Q: What does r²SCAN-D4//ωB97X-D3(BJ) give for the gas-phase dissociation TiMeF2 → TiF2 + CH3 (remark: not checked against measurements)?
A: The bond dissociation energy at 0 K is 2.69 eV.

Task: estimate the B2GP-PLYP-D3(BJ)//ωB97X-D3(BJ) result for the vapor-phase elimination of atomic H from Ga(O)H to give GaO (remark: not checked against measurements).
Answer: bond dissociation energy at 0 K 3.17 eV

Q: What does CCSD(T)//ωB97X-D3(BJ) give for the gas-phase dissociation CHFCl2 → CFCl2 + H (remark: not checked against measurements)?
A: The bond dissociation energy at 0 K is 4.15 eV.

Q: What does B2GP-PLYP-D3(BJ)//ωB97X-D3(BJ) give for the loss of CF3 from PH(CF3) to give PH in the gas phase (remark: not checked against measurements)?
A: The bond dissociation energy at 0 K is 2.75 eV.

Task: estimate the ωB97M-V//ωB97X-D3(BJ) result for the gas-phase dissociation Mo(cod) → Mo + cod (cod: 1,5-cyclooctadiene) (remark: not checked against measurements).
Answer: bond dissociation energy at 0 K 1.56 eV

Q: What does ωB97M-V//ωB97X-D3(BJ) give for the gas-phase dissociation GeMe3(OH) → GeMe2(OH) + CH3 (remark: not checked against measurements)?
A: The bond dissociation energy at 0 K is 3.40 eV.

Task: estimate the ωB97M-V//ωB97X-D3(BJ) result for the vapor-phase elimination of atomic Cl from GeCl3I to give GeCl2I (remark: not checked against measurements).
Answer: bond dissociation energy at 0 K 3.66 eV

Task: estimate the r²SCAN-D4//ωB97X-D3(BJ) result for the gas-phase dissociation SiHMe3 → SiMe3 + H (remark: not checked against measurements).
Answer: bond dissociation energy at 0 K 3.81 eV

Task: estimate the ωB97M-V//ωB97X-D3(BJ) result for the vapor-phase elimination of atomic F from TiOF2 to give TiOF (remark: not checked against measurements; unsure, as CCSD(T) disagrees).
Answer: bond dissociation energy at 0 K 6.19 eV

Q: What does ωB97M-V//ωB97X-D3(BJ) give for the gas-phase dissociation AlMe2(PH3) → AlMe2 + PH3 (remark: not checked against measurements)?
A: The bond dissociation energy at 0 K is 0.32 eV.

Q: What does CCSD(T)//ωB97X-D3(BJ) give for the gas-phase dissociation SiH3(nBu) → SiH2(nBu) + H (remark: not checked against measurements)?
A: The bond dissociation energy at 0 K is 3.95 eV.

Task: estimate the PBE0-D3(BJ)//ωB97X-D3(BJ) result for the gas-phase dissociation CF3COMe → CF3C(O)CH2 + H (parent molecule: 1,1,1-trifluoroacetone) (remark: not checked against measurements).
Answer: bond dissociation energy at 0 K 3.91 eV